Formula & Symmetry & Functional & Remark & Result \\
\hline
Mn2 O6 Rh1 & No. 162 & r2SCAN+U+rVV10 & - & electric field gradient V$_{zz}$ at Mn 1.67 ×10²¹ V/m²; Mn quadrupolar asymmetry parameter η$_Q$ 0.00; size of the Mn NMR quadrupolar coupling C$_Q$ 13.3 MHz; highest Mn NQR frequency 4.00 MHz; electric field gradient V$_{zz}$ at Rh 14.7 ×10²¹ V/m²; Rh quadrupolar asymmetry parameter η$_Q$ 0.00 \\
Er2TeSe2 & Immm & r2SCAN+rVV10 & 4f levels left out & convex hull distance ΔE$_{hull}$ 16 meV/atom; density 6.77 g/cm^3; SOC-corrected formation energy -1.979 eV/atom \\